{"formula": "α-Ta2SrO6", "xc": "r²SCAN", "average LO phonon energy [meV]": 75}
{"formula": "hafnon (HfSiO4)", "xc": "r²SCAN", "average LO phonon energy [meV]": 77}